crystal, system, method, remark, result
bare monoclinic HfO2(001), "surface O atom (bonded to 2 Hf, and to Ta of the adsorbate; 0.2 Å above the adsorbate-free surface's top heavy atom; one of 2 alike) beside reacted TaCl5 (split into Cl4Ta (on Hf and O) and Cl (on Hf)), coverage 0.95 per nm²", r²SCAN ΔSCF on r²SCAN+rVV10 geometries, "its lab check passed, but had no case like this; the surface is metastable, as it has a lower form; other products may be lower", binding energy Eb of the oxygen 1s level with respect to the vacuum level of the surface without adsorbates (calibrated to one measured line) 536.01 eV; O 1s relative binding energy (substrate line set to zero) -0.04 eV; initial-state O 1s chemical shift referenced to the substrate signal 0.06 eV; O 1s final-state shift vs. the substrate line -0.10 eV
otherwise hydrogen-terminated Si(110) surface, "band of the Si-H stretch of SiH bonded to Ge and two Si (one mode per cell) beside the reacting site before the step SiH2Cl2(g) → SiH2Cl* + Cl* (at two bonded surface atoms (bare Ge and bare Ge)), 1.3 nm² cell", PBEsol, -, harmonic vibrational frequency 2061 cm^-1